First-principles data

At the HSE12s level, Ag1 Ti2 (I4/mmm) (-1.5% axial strain in the [001] direction) shows a density of electronic states g(E) within roughly 0.2 eV on either side of the Fermi level of 0.371 states/eV per atom, a mean Fermi speed of 5.199 10⁵ m/s, a strain energy E_s of 0.668 meV atom⁻¹ and a tension-positive uniaxial stress of -0.729 GPa.
According to DFT (r2SCAN), Ba2 Cl1 In1 O3 (P4/nmm) has a cell length a of 4.238 Å, a c-axis lattice parameter of 15.07 Å, a ρ_calc of 5.804 g cm⁻³ and a mean nearest-neighbor separation of 2.421 Å.
According to hybrid DFT (HSE06), As1 In1 O4 (I41/amd) has a calculated minimum vertical band gap of 3.860 eV.
At the DFT (PBEsol) level, LaZnGa2 (P4/mmm) shows a c13 of 43.45 GPa, a c33 of 122.9 GPa, a c44 of 46.63 GPa, a direction-averaged Drude plasma frequency of 4.592 eV, a free-carrier plasma energy in the ab plane of 4.681 eV and an unscreened plasma frequency along c of 4.409 eV.